HfZrO4 in Pc, C on O's site next to F on O's site, polar orthorhombic phase, Hf and Zr in alternate (001) planes, charge 0, spin 1/2, on the O site with 1 Hf and 2 Zr at a mean 2.11 Å and the O site with 2 Hf and 2 Zr at a mean 2.19 Å, about C1 symmetry, nucleus: Hf with 6 O at 2.07 to 2.31 Å and 1 C at 2.26 Å, 2.26 Å from the atom with the most spin
functional: PBEsol on HSE06 geometries
remark: this charge is never the stable one; the isotropic part lacks core polarization
isotropic ¹⁷⁷Hf hyperfine coupling a: 61.7 MHz
axial ¹⁷⁷Hf hyperfine coupling b (A∥ = a + 2b): 11.9 MHz

fully OH-capped 4H-SiC(0001) surface, one OH per topmost Si, ordered monolayer of the aminosilane C15H35NSi (O-H* + R-SiMe2(NMe2) → O-SiMe2R* + HNMe2, R = undecyl), 2.04 molecules per nm², 1 per cell
functional: rev-vdW-DF2
remark: this kind of calculation missed its lab check; on the hexagonally stacked one of this polytype's two terraces; such tilts were far too large
tilt of the tails from the surface normal: 64 degrees